## PtF2Br2 (Cmmm)
rVV10 results
remark: without LO-TO splitting
top zone-centre optical mode: 508 cm-1

## Be2SnGeAs4 (I-4), +2% biaxial strain in the (001) plane
PET-OMat-S (machine-learned potential) results
min. optical phonon freq. at Γ (imag. as negative): 87.39 cm-1

## TaTiN2 (Cmc21)
DFT-LDA results
enthalpy of formation: -1.71 eV per atom

## H4SnP2F2 (C2/m), -3% biaxial strain in the (001) plane
r2SCAN+D3(BJ) results
lattice parameter along the a axis: 11.91 Å
lattice parameter b: 3.879 Å
lattice constant c: 5.593 Å
density: 2.957 g cm⁻³
average nearest-neighbor distance: 1.587 Å
minimum first-shell distance around H: 1.405 Å

## Cd5OSe4 (I-4m2)
DFT (PBEsol) results
remark: doubtful: the gap is so narrow that the bands may be inverted
CBM effective mass: 0.03 m_e

## CrAg3S4 (P-43m), on the lattice of CrAg3Se4
r2SCAN meta-GGA results
average nearest-neighbor distance: 2.343 Å
average S-site bond length (4 nearest neighbors): 2.478 Å

## Hf4AuZn (Cmmm)
BLYP results
average DOS within approximately ±0.2 eV of the Fermi level: 0.637 states/eV per atom

## TaNb2VN4 (Pmm2)
DFT (PBEsol) results
θD^el: 754.4 K

## VInSbF6 (P3), +2% biaxial strain in the (0001) plane, other dimensions held
r2SCAN+rVV10 results
average nearest-neighbor distance: 2.078 Å
minimum first-shell distance around V: 2.037 Å
longest V–neighbour distance in the first coordination sphere: 2.176 Å

## TaVN2 (Pmm2)
MACE-MPA-0 (machine-learned potential) results
mean atomic volume: 9.9 A^3/atom

## BaPdCuSi (R3m)
r2SCAN+SOC results
average DOS within approximately ±0.2 eV of the Fermi level: 0.401 states/eV per atom
Fermi velocity averaged over the Fermi surface: 6.414 10⁵ m/s

## Heusler NbRu2Al
DFT-LDA results
average DOS within approximately ±0.2 eV of the Fermi level: 0.083 states/eV per atom